Calculated properties

Tl2Ca (space group No. 194) by HSE06, intrinsic part, bands filled at 300 K → σ_SH (HSE06) 310 ħ/e S/cm, σ_SH (HSE06, spin ∥ spin current) 213 ħ/e S/cm
Li2PbSnBi6 (space group R3m) by HSE06, intrinsic part, bands filled at 300 K → σ_SH (HSE06) 510 ħ/e S/cm, σ_SH (HSE06, spin ∥ spin current) 254 ħ/e S/cm
GaIrGe (space group No. 12) by HSE06, intrinsic part, bands filled at 300 K → σ_SH (HSE06) 416 ħ/e S/cm, σ_SH (HSE06, spin ∥ spin current) 223 ħ/e S/cm
TlAu2Na (space group No. 51) by HSE06, intrinsic part, bands filled at 300 K → σ_SH (HSE06) 274 ħ/e S/cm, σ_SH (HSE06, spin ∥ spin current) 407 ħ/e S/cm
OsSi (space group Pm-3m) by HSE06, intrinsic part, bands filled at 300 K → σ_SH (HSE06) -210 ħ/e S/cm, σ_SH (HSE06, spin ∥ spin current) 0 ħ/e S/cm
CuSbTe (space group No. 12) by HSE06, intrinsic part, bands filled at 300 K → σ_SH (HSE06) 4 ħ/e S/cm, σ_SH (HSE06, spin ∥ spin current) 4 ħ/e S/cm
pilsenite (Bi4Te3) by HSE06, intrinsic part, bands filled at 300 K → σ_SH (HSE06) 541 ħ/e S/cm, σ_SH (HSE06, spin ∥ spin current) 237 ħ/e S/cm
AgTlTe2 (space group No. 122) by HSE06, intrinsic part, bands filled at 300 K → σ_SH (HSE06) -1 ħ/e S/cm, σ_SH (HSE06, spin ∥ spin current) 3 ħ/e S/cm
Ir4Os2Mo2TaLi3 (space group No. 164) by HSE06, intrinsic part, bands filled at 300 K → σ_SH (HSE06) 285 ħ/e S/cm, σ_SH (HSE06, spin ∥ spin current) 9 ħ/e S/cm
Li3Rh (space group Fm-3m) by HSE06, intrinsic part, bands filled at 300 K → σ_SH (HSE06) 399 ħ/e S/cm, σ_SH (HSE06, spin ∥ spin current) 0 ħ/e S/cm
BiSb3 (space group No. 11) by HSE06, intrinsic part, bands filled at 300 K → σ_SH (HSE06) 553 ħ/e S/cm, σ_SH (HSE06, spin ∥ spin current) 283 ħ/e S/cm
Ta3Mo3N4 (space group Amm2) by HSE06, intrinsic part, bands filled at 300 K → σ_SH (HSE06) -231 ħ/e S/cm, σ_SH (HSE06, spin ∥ spin current) 391 ħ/e S/cm
Pa2TlC (space group R-3m) by HSE06, intrinsic part, bands filled at 300 K → σ_SH (HSE06) -251 ħ/e S/cm, σ_SH (HSE06, spin ∥ spin current) 44 ħ/e S/cm
PoTe2 (space group No. 164) by HSE06, intrinsic part, bands filled at 300 K → σ_SH (HSE06) 190 ħ/e S/cm, σ_SH (HSE06, spin ∥ spin current) 121 ħ/e S/cm
AlIrGe (space group No. 99) by HSE06, intrinsic part, bands filled at 300 K → σ_SH (HSE06) 579 ħ/e S/cm, σ_SH (HSE06, spin ∥ spin current) 197 ħ/e S/cm
Pa2PbC (space group R-3m) by HSE06, intrinsic part, bands filled at 300 K → σ_SH (HSE06) -697 ħ/e S/cm, σ_SH (HSE06, spin ∥ spin current) 135 ħ/e S/cm
Bi6PoTe2 (space group No. 164) by HSE06, intrinsic part, bands filled at 300 K → σ_SH (HSE06) 891 ħ/e S/cm, σ_SH (HSE06, spin ∥ spin current) 108 ħ/e S/cm
ZrBi6Te5 (space group No. 164) by HSE06, intrinsic part, bands filled at 300 K → σ_SH (HSE06) 203 ħ/e S/cm, σ_SH (HSE06, spin ∥ spin current) 145 ħ/e S/cm
Ir6Mo2ScLi3 (space group No. 164) by HSE06, intrinsic part, bands filled at 300 K → σ_SH (HSE06) 304 ħ/e S/cm, σ_SH (HSE06, spin ∥ spin current) 118 ħ/e S/cm
CdBi6Te4 (space group No. 156) by HSE06, intrinsic part, bands filled at 300 K → σ_SH (HSE06) 308 ħ/e S/cm, σ_SH (HSE06, spin ∥ spin current) 115 ħ/e S/cm
PtSrGe (space group No. 198) by HSE06, intrinsic part, bands filled at 300 K → σ_SH (HSE06) 306 ħ/e S/cm, σ_SH (HSE06, spin ∥ spin current) 33 ħ/e S/cm
PtInSb (space group F-43m) by HSE06, intrinsic part, bands filled at 300 K → σ_SH (HSE06) 562 ħ/e S/cm, σ_SH (HSE06, spin ∥ spin current) 0 ħ/e S/cm
AgBi5Te2 (space group P-3m1) by HSE06, intrinsic part, bands filled at 300 K → σ_SH (HSE06) 472 ħ/e S/cm, σ_SH (HSE06, spin ∥ spin current) 154 ħ/e S/cm
Bi6PtTe2 (space group No. 164) by HSE06, intrinsic part, bands filled at 300 K → σ_SH (HSE06) 541 ħ/e S/cm, σ_SH (HSE06, spin ∥ spin current) 151 ħ/e S/cm